Computed values

Calculations on GaSr2 (C2/m) with r2SCAN+rVV10 yield a rigidity modulus of 12.7 GPa, a Young's modulus of 31.5 GPa, a Poisson's ratio of 0.24, a density ρ of 3.44 g/cm3, a bulk modulus of elasticity of 19.8 GPa and an A^U of 0.62.
Calculations on Ba2O6RhZn (Fm-3m) with r²SCAN yield a rigidity modulus of 64.4 GPa, a Young's modulus of 167 GPa, a Poisson's ratio of 0.30, a density ρ of 6.81 g/cm3, a bulk modulus of elasticity of 137 GPa and an A^U of 0.46.
With r²SCAN, we obtain for Cu2PdY4Zn (R-3m) a rigidity modulus of 36.0 GPa, a Young's modulus of 93.5 GPa, a Poisson's ratio of 0.30, a density ρ of 6.34 g/cm3, a bulk modulus of elasticity of 76.9 GPa and an A^U of 0.00.
Calculations on Al4Ca2Cu3Zn (P-4m2) with r²SCAN yield a rigidity modulus of 28.8 GPa, a Young's modulus of 76.7 GPa, a Poisson's ratio of 0.33, a density ρ of 4.08 g/cm3, a bulk modulus of elasticity of 75.1 GPa and an A^U of 0.39.
With r²SCAN, we obtain for Fe3GeRh4 (P4/mmm) a rigidity modulus of 86.6 GPa, a Young's modulus of 229 GPa, a Poisson's ratio of 0.33, a density ρ of 10.1 g/cm3, a bulk modulus of elasticity of 219 GPa and an A^U of 1.1.
Calculations on S2Sc2Se (Immm) with r²SCAN yield a rigidity modulus of 37.9 GPa, a Young's modulus of 94.1 GPa, a Poisson's ratio of 0.24, a density ρ of 3.39 g/cm3, a bulk modulus of elasticity of 58.0 GPa and an A^U of 0.82.
Calculations on As2MnV (Pnnm) with r²SCAN yield a rigidity modulus of 61.2 GPa, a Young's modulus of 146 GPa, a Poisson's ratio of 0.20, a density ρ of 6.25 g/cm3, a bulk modulus of elasticity of 79.6 GPa and an A^U of 0.49.
Calculations on Ta2NbMn9 (P1) with r²SCAN yield a rigidity modulus of 96.6 GPa, a Young's modulus of 219 GPa, a Poisson's ratio of 0.14, a density ρ of 9.34 g/cm3, a bulk modulus of elasticity of 100 GPa and an A^U of 0.07.
With r²SCAN, we obtain for AuBa2Ga2 (C2/c) a rigidity modulus of 17.9 GPa, a Young's modulus of 46.7 GPa, a Poisson's ratio of 0.31, a density ρ of 7.00 g/cm3, a bulk modulus of elasticity of 39.7 GPa and an A^U of 0.61.
In the lab, Ga2Te3 (cubic, F-43m) shows a density of 5.57 g/cm³ (298 K). Calculations on Ga2Te3 (P21/c) with r2SCAN+rVV10 yield a rigidity modulus of 9.9 GPa, a Young's modulus of 25.3 GPa, a Poisson's ratio of 0.28, a density ρ of 5.30 g/cm3, a bulk modulus of elasticity of 17.9 GPa and an A^U of 2.4.
Calculations on Al4CaRuSi2 (P4/mmm) with r²SCAN yield a rigidity modulus of 56.6 GPa, a Young's modulus of 142 GPa, a Poisson's ratio of 0.26, a density ρ of 3.56 g/cm3, a bulk modulus of elasticity of 97.3 GPa and an A^U of 0.11.
With r²SCAN, we obtain for Ti3W (Fm-3m) a rigidity modulus of 14.1 GPa, a Young's modulus of 41.1 GPa, a Poisson's ratio of 0.46, a density ρ of 8.23 g/cm3, a bulk modulus of elasticity of 153 GPa and an A^U of 1.9.